{"formula": "monoclinic ordered Zr3Mo0.5W0.5N6", "sg": "Cm, monoclinic", "case": "+1.5% uniaxial strain along [010]", "xc": "PBEsol", "computed smallest direct gap [eV]": 1.615}
{"formula": "tetragonal Al2GeS", "sg": "I-42d, tetragonal", "case": "at 4 GPa", "xc": "mBJ", "computed smallest direct gap [eV]": 2.018}
{"formula": "monoclinic AsCl5", "sg": "C2/m, monoclinic", "case": "at 1.5 GPa", "xc": "r2SCANh", "computed smallest direct gap [eV]": 2.276}
{"formula": "cubic Rh3IrTi4As4", "sg": "P-43m, cubic", "case": "on the lattice of Hf4IrRh3As4", "xc": "r2SCANh", "computed smallest direct gap [eV]": 1.613}
{"formula": "antiperovskite SnSr3O", "case": "+1.5% shear strain between [110] and [001]", "xc": "HSE06", "computed smallest direct gap [eV]": 0.216, "energy relative to the unstrained cell [meV/atom]": 0.814, "shear stress [GPa]": 0.642}
{"formula": "monoclinic SnCaAg2O4", "sg": "P2/m, monoclinic", "xc": "HSE06", "computed smallest direct gap [eV]": 1.560}
{"formula": "tetragonal SnZnRb2Te4", "sg": "I-42m, tetragonal", "case": "-1% uniaxial strain along [001]", "xc": "HSE06", "computed smallest direct gap [eV]": 1.929, "hole mass (harmonic mean over directions) [m_e]": 0.679, "energy relative to the unstrained cell [meV/atom]": 0.569, "uniaxial stress, positive in tension [GPa]": -0.477}
{"formula": "rhombohedral Al5GaInP7", "sg": "R3m, rhombohedral", "case": "+1% biaxial strain in the (0001) plane", "xc": "PBEsol", "computed smallest direct gap [eV]": 1.351}
{"formula": "monoclinic UCs2O2Cl4", "sg": "C2/m, monoclinic", "case": "+1.5% biaxial strain in the (001) plane", "xc": "DD-RSH-CAM", "computed smallest direct gap [eV]": 7.112}
{"formula": "rhombohedral Lu2Se3", "sg": "R-3, rhombohedral", "case": "on the lattice of Sc2Se3", "xc": "HSE06", "computed smallest direct gap [eV]": 2.635}
{"formula": "orthorhombic AuCs4H3", "sg": "Fmmm, orthorhombic", "xc": "HSE06", "computed smallest direct gap [eV]": 2.475}
{"formula": "6H-ZnS", "sg": "P63mc, hexagonal", "xc": "HSE06", "computed smallest direct gap [eV]": 3.337, "hole mass (harmonic mean over directions) [m_e]": 0.435, "measured": "band gap = 3.84 eV (6H); ZnS (phase not stated): hole mass = 0.57 m_e (weighted average)"}
{"formula": "tetragonal Li2CsCl3", "sg": "P-4m2, tetragonal", "xc": "r2SCAN+SOC", "computed smallest direct gap [eV]": 6.183}
{"formula": "orthorhombic TaLu2LaO7", "sg": "Cmcm, orthorhombic", "case": "+1.5% biaxial strain in the (001) plane", "xc": "LDA", "computed smallest direct gap [eV]": 3.563}
{"formula": "triclinic AuCdF5", "sg": "P-1, triclinic", "case": "on the lattice of CaAuF5", "xc": "r²SCAN", "computed smallest direct gap [eV]": 2.782}
{"formula": "trigonal Nb6Mg3O11", "sg": "P-3m1, trigonal", "case": "-1.5% biaxial strain in the (0001) plane", "xc": "MN12-SX", "computed smallest direct gap [eV]": 1.796}
{"formula": "C11H24Cl6Al2Te2", "sg": "P-1", "xc": "LC-ωPBE", "computed smallest direct gap [eV]": 10.54}
{"formula": "triclinic C6H12S2", "sg": "P-1, triclinic", "xc": "evGW0@r2SCAN", "computed smallest direct gap [eV]": 5.420}
{"formula": "monoclinic In2CuAgSe2Te2", "sg": "C2, monoclinic", "xc": "HSE06", "computed smallest direct gap [eV]": 0.757}
{"formula": "HfW2O8", "sg": "P-3m1", "case": "+1% biaxial strain in the (0001) plane", "xc": "HSE06+D3(BJ)", "computed smallest direct gap [eV]": 5.164}
{"formula": "SrSiO3", "sg": "Pm-3m", "case": "-1.5% biaxial strain in the (001) plane, other dimensions held", "xc": "rSCAN", "computed smallest direct gap [eV]": 4.812}
{"formula": "monoclinic Bi2HgO4", "sg": "C2/m, monoclinic", "xc": "PBEsol+D3(BJ)", "computed smallest direct gap [eV]": 2.261}
{"formula": "rhombohedral PbZnO3", "sg": "R32, rhombohedral", "xc": "HSEsol", "computed smallest direct gap [eV]": 1.358}
{"formula": "rhombohedral ordered Cd0.4Zn0.6Se0.6Te0.4", "sg": "R3m, rhombohedral", "case": "at 0.5 GPa", "xc": "GW (G0W0 from r2SCAN)", "computed smallest direct gap [eV]": 1.011}
{"formula": "orthorhombic TlSnAgS3", "sg": "Cmcm, orthorhombic", "case": "-1.6% biaxial strain in the (001) plane", "xc": "HSE06", "computed smallest direct gap [eV]": 1.094, "median energy of the optical transitions [eV]": 4.130}
{"formula": "Ge2Sb2Se5", "sg": "Cm", "case": "+1.5% uniaxial strain along [100]", "xc": "HSEsol", "remark": "doubtful: the cells may differ in a second way, such as a distortion that only some of them made, so their differences needn't come from the stated change", "computed smallest direct gap [eV]": 0.322}
{"formula": "orthorhombic TiSiO4", "sg": "Cmmm, orthorhombic", "case": "on the lattice of GeSiO4", "xc": "vdW-DF3-opt1", "computed smallest direct gap [eV]": 1.201}
{"formula": "trigonal SnLaTe3", "sg": "P-31m, trigonal", "xc": "HSE06+D3", "computed smallest direct gap [eV]": 1.119}
{"formula": "hexagonal Pb6Se5S", "sg": "P-62m, hexagonal", "xc": "r²SCAN", "computed smallest direct gap [eV]": 0.155}
{"formula": "orthorhombic Mn2CaO5", "sg": "Pmmn, orthorhombic", "case": "+3% uniaxial strain along [001]", "xc": "M06-SX", "computed smallest direct gap [eV]": 2.563, "largest spin moment on one atom [μB]": 2.989}
{"formula": "monoclinic C7H8N4S", "sg": "P21, monoclinic", "case": "-2% biaxial strain in the (001) plane", "xc": "RS-DDH", "computed smallest direct gap [eV]": 5.108}
{"formula": "hexagonal BaHTeI", "sg": "P63mc, hexagonal", "xc": "PBEsol", "computed smallest direct gap [eV]": 2.222}